Simulation summary

Formula; Case; Functional; Remark; 200 °C forward rate constant per site at unit coverages, log10(k/s⁻¹); 300 °C forward rate constant per site at unit coverages, log10(k/s⁻¹); 400 °C forward rate constant per site at unit coverages, log10(k/s⁻¹); log10 of the reverse reaction rate per site in s⁻¹ at unit coverages and 300 °C
the reaction CH3C(CH3)N* + O* → CH3C(CH2)N* + OH* on Mo(111); -; harmonic transition-state theory on rev-vdW-DF2; this method missed its lab check on barriers; 5.5; 6.8; 7.7; 7.5
the reaction acac* + H2O* → Hacac* + OH* on Ru(0001); Hacac: acetylacetone (enol), acac: acetylacetonate; harmonic transition-state theory on r²SCAN+rVV10//rev-vdW-DF2; the same calculation in rev-vdW-DF2 missed its lab check on barriers; 11.0; 11.1; 11.1; 12.5